Calculated properties

Hf$_{3}$Ir$_{2}$RhAl$_{3}$ (10$\bar{1}$0) in P$\bar{6}$2m, 12.4 Å thick layer by MS-PBEl → calculated bandgap 0.00 eV
YWB4 in Pbam, (010) surface, 17.4 Å film by N12-SX → calculated bandgap 0.00 eV